DFT results

BiHB2O5 (P1) by DFT (r2SCAN) -> E_form -1.96 eV atom⁻¹
NiAs-type CuSn by anisotropic Eliashberg theory in PBEsol -> anisotropic Eliashberg Tc 0.0 K; vs experimental value: CuSn (amorphous, metallic glass): superconducting temperature 3.01 K
γ-gallium selenide (R3m, #160) by r2SCAN+rVV10 with independent particles and r2SCAN+rVV10's gap -> high-frequency dielectric constant ε∞ in the independent-particle approximation 7.66, spread in the absorption edge across light polarizations 1.26 eV; vs experimental value: GaSe (phase not stated): electronic permittivity 7 (single crystal, optical dielectric constant)
LiMoNbO6 (P2_1, #4) by r2SCANh -> E_form -2.44 eV atom⁻¹
B2F7K (Cm, #8) by r2SCAN+rVV10 -> mass density 2.33 g/cc, cohesive energy 5.12 eV atom⁻¹
KScSeS (P2/m) by perturbation theory for the dielectric response (r2SCAN) -> clamped-ion dielectric constant ε∞ for polaron modeling 5.48
delafossite silver chromite by r2SCAN+U -> net magnetic moment μ 0.00 μ_B/atom
LaLiSe4Sn (Ama2, #40) by at 0 K, r2SCAN+rVV10 -> largest linear electro-optic coefficient at constant strain 7.12 pm/V, maximum n³r (clamped) 131.0 pm/V, clamped n³r/ε in the optimal direction (ε parallel to the applied field) 8.42 pm/V